Calculated properties

HSE06 (relaxed in HSE06) predicts that Cl-doped amorphous In-Ga-O (one Cl_O, In:Ga = 1:1) (averaged across sites) (remark: a learned potential made the glass; not checked against measurements; the sites that gave a value needn't be typical) has a ΔE_rxn of O vacancy filling (½Cl₂ reference, charge 0 → +1, EF = EC, negative when favored) of -1.67 eV.